Simulation summary

Ge-H bond breaking of GeH(SiH3)2-H, modeling SiGe, by water with the help of NH3 in aqueous medium, microsolvated by 3 additional H2O, c(etchant) = 1 mol/L, direct path without an adduct; ωB97M-V/C-PCM//B3LYP-D4 (remark: this method missed its lab check; the change with temperature is unreliable; ωB97M-V's barriers for Ge and SiGe are far above those from measured etch rates); common logarithm of the transition-state theory (TST) rate per bond per second in 1 molar etchant at 80 °C -10.8